When an O atom (neighbours In at 2.16 Å (which has 5 O), Zn at 2.18 Å (4 O), In at 2.24 Å (5 O), In at 2.26 Å (6 O)) in amorphous InGaZnO4 with a low mass density of 4.75 g cm⁻³ (quenched configuration 1, free of defects, after an energy-lowering rearrangement, broadening width 1 eV, measured ZnO peak used as the energy calibration standard) is calculated with r2SCAN with half a core hole (remark: such values missed their lab check; a learned potential made the glass), the photon energy at which the O K-edge absorption cross section first reaches 0.25 Mb is 530.98 eV, the O K-edge absorption centroid position in the 528–548 eV window is 538.20 eV, the O K-edge XAS peak position (1st of 3 peaks) is 532.6 eV, the O K-edge XAS peak position (peak 2 of 3) is 538.1 eV and the O K-edge photoabsorption peak location (no. 3 of 3) is 543.7 eV.